We ran r2SCAN on tetragonal Ti-Pd-Au compound Ti2Pd9Au in P4/mmm, tetragonal and found that its principal EFG component Vzz at the Au site is 5.59 ×10²¹ V/m² and its electric field gradient asymmetry η at the gold nucleus is 0.00.
When orthorhombic Ni-Pt-Al compound Ni5PtAl2 in Pbam, orthorhombic is calculated with r2SCAN, the principal EFG component Vzz at the Pt site is -18.5 ×10²¹ V/m² and the electric field gradient asymmetry η at the platinum nucleus is 0.42.
We ran r2SCAN on monoclinic HgHF3 in P21/c, monoclinic and found that its principal EFG component Vzz at the Hg site is 16.4 ×10²¹ V/m², its electric field gradient asymmetry η at the mercury nucleus is 0.61, its magnitude of the Hg quadrupole coupling constant is 154 MHz and its highest NQR transition frequency for Hg is 81.6 MHz.
We ran r2SCAN on NbCo2Ir in P4/mmm and found that its principal EFG component Vzz at the Ir site is -5.43 ×10²¹ V/m², its electric field gradient asymmetry η at the iridium nucleus is 0.00, its magnitude of the Ir quadrupole coupling constant is 107 MHz and its highest NQR transition frequency for Ir is 53.6 MHz.
When V7Os in I4/mmm is calculated with r2SCAN, the principal EFG component Vzz at the Os site is 1.43 ×10²¹ V/m², the electric field gradient asymmetry η at the osmium nucleus is 0.00, the magnitude of the Os quadrupole coupling constant is 29.7 MHz and the highest NQR transition frequency for Os is 14.9 MHz.
We ran r2SCAN on CaAuIn5 in P4/mmm and found that its principal EFG component Vzz at the Au site is 2.75 ×10²¹ V/m² and its electric field gradient asymmetry η at the gold nucleus is 0.00.
When tetragonal La-Y-Ag compound La5YAg4 in P4/mmm, tetragonal is calculated with r2SCAN, the principal EFG component Vzz at the Y site is 4.72 ×10²¹ V/m².
When orthorhombic La-Rh-Pt compound La2RhPt9 in Cmmm, orthorhombic is calculated with r2SCAN, the principal EFG component Vzz at the Rh site is -2.90 ×10²¹ V/m² and the electric field gradient asymmetry η at the rhodium nucleus is 0.37.
When rhombohedral Mg-Rh-Pt-Au compound Mg4RhPt2Au in R-3m, rhombohedral is calculated with r2SCAN, the principal EFG component Vzz at the Pt site is 0.66 ×10²¹ V/m², the electric field gradient asymmetry η at the platinum nucleus is 0.00, the principal EFG component Vzz at the Au site is 2.28 ×10²¹ V/m² and the electric field gradient asymmetry η at the gold nucleus is 0.00.
We ran r2SCAN on Zr2PtZn in P4/mmm and found that its principal EFG component Vzz at the Pt site is -19.4 ×10²¹ V/m² and its electric field gradient asymmetry η at the platinum nucleus is 0.00.
We ran r2SCAN on hexagonal Ca-Ir compound CaIr in P63/mmc, hexagonal and found that its principal EFG component Vzz at the Ir site is 20.8 ×10²¹ V/m² and its electric field gradient asymmetry η at the iridium nucleus is 0.00.
We ran r2SCAN+U on orthorhombic barium europium nickel oxide (BaEu2NiO5) in Immm, orthorhombic and found that its principal EFG component Vzz at the Ba site is 10.0 ×10²¹ V/m², its electric field gradient asymmetry η at the barium nucleus is 0.82, its magnitude of the Ba quadrupole coupling constant is 57.3 MHz, its highest NQR transition frequency for Ba is 31.7 MHz, its principal EFG component Vzz at the Ni site is -7.23 ×10²¹ V/m² and its electric field gradient asymmetry η at the nickel nucleus is 0.12.
We ran r2SCAN+rVV10 on monoclinic IrO(Se2O5)(SeO3) in Cc, monoclinic and found that its principal EFG component Vzz at the Ir site is -16.9 ×10²¹ V/m², its electric field gradient asymmetry η at the iridium nucleus is 0.66, its magnitude of the Ir quadrupole coupling constant is 334 MHz and its highest NQR transition frequency for Ir is 179 MHz.
When orthorhombic Lu-Pt-Ga compound LuPtGa in Pnma, orthorhombic is calculated with r2SCAN, the principal EFG component Vzz at the Pt site is 29.6 ×10²¹ V/m² and the electric field gradient asymmetry η at the platinum nucleus is 0.35.
When monoclinic Y-Au-Ga compound Y2AuGa3 in Cm, monoclinic is calculated with r2SCAN, the principal EFG component Vzz at the Au site is 18.6 ×10²¹ V/m², the electric field gradient asymmetry η at the gold nucleus is 0.56, the magnitude of the Au quadrupole coupling constant is 246 MHz and the highest NQR transition frequency for Au is 129 MHz.
When LaY2Ag in P4/mmm is calculated with r2SCAN, the principal EFG component Vzz at the La site is -0.86 ×10²¹ V/m², the magnitude of the La quadrupole coupling constant is 4.27 MHz, the highest NQR transition frequency for La is 0.915 MHz, the principal EFG component Vzz at the Y site is 3.50 ×10²¹ V/m² and the principal EFG component Vzz at the Ag site is -1.16 ×10²¹ V/m².
We ran r2SCAN+rVV10 on orthorhombic PtSbTe in Pmn21, orthorhombic and found that its principal EFG component Vzz at the Pt site is -4.92 ×10²¹ V/m² and its electric field gradient asymmetry η at the platinum nucleus is 0.60.
We ran r2SCAN on tetragonal strontium iridium copper nitride (Sr2IrCuN) in P4/mmm, tetragonal and found that its principal EFG component Vzz at the Ir site is -55.8 ×10²¹ V/m² and its electric field gradient asymmetry η at the iridium nucleus is 0.00.
We ran r2SCAN on tetragonal Rh-Pt-Zn compound RhPt2Zn3 in P4/mmm, tetragonal and found that its principal EFG component Vzz at the Pt site is -5.70 ×10²¹ V/m² and its electric field gradient asymmetry η at the platinum nucleus is 0.00.
We ran r2SCAN on orthorhombic osmium telluride (OsTe2) in Pnnm, orthorhombic and found that its principal EFG component Vzz at the Os site is -10.7 ×10²¹ V/m², its electric field gradient asymmetry η at the osmium nucleus is 0.65, its magnitude of the Os quadrupole coupling constant is 222 MHz and its highest NQR transition frequency for Os is 119 MHz.
When monoclinic Ag3OsI2F6 in C2/m, monoclinic is calculated with r2SCAN, the principal EFG component Vzz at the Os site is 3.86 ×10²¹ V/m², the electric field gradient asymmetry η at the osmium nucleus is 0.32, the magnitude of the Os quadrupole coupling constant is 80.2 MHz and the highest NQR transition frequency for Os is 40.8 MHz.
We ran r2SCAN on tetragonal magnesium iridium silicide (MgIr2Si2) in I4/mmm, tetragonal and found that its principal EFG component Vzz at the Ir site is -33.6 ×10²¹ V/m² and its electric field gradient asymmetry η at the iridium nucleus is 0.00.
When tetragonal yttrium niobium platinum germanide (Y2NbPt3Ge4) in P-4m2, tetragonal is calculated with r2SCAN, the principal EFG component Vzz at the Nb site is -0.48 ×10²¹ V/m², the magnitude of the Nb quadrupole coupling constant is 3.74 MHz and the highest NQR transition frequency for Nb is 0.624 MHz.
We ran r2SCAN on tetragonal Hf-Ir-Zn compound Hf5IrZn4 in P4/mmm, tetragonal and found that its principal EFG component Vzz at the Ir site is -19.0 ×10²¹ V/m², its electric field gradient asymmetry η at the iridium nucleus is 0.00, its magnitude of the Ir quadrupole coupling constant is 374 MHz and its highest NQR transition frequency for Ir is 187 MHz.